Simulation summary

## Hf2TaSe4Te2 (space group P3m1, #156), +0.5% uniaxial deformation along [1-100]
rVV10 results
V/N: 26.6 Å³ per atom

## Sr2PtAl (space group R3m, #160)
HSE06 hybrid DFT results
V/N: 34.3 Å³ per atom